Simulation summary

Formula; Symmetry; System; Theory; Substitution energy [eV]
ordered Sn0.5Si0.5O2; P21; Cl_O (site 3 of 8), 1 out of 16; PBEsol; 3.8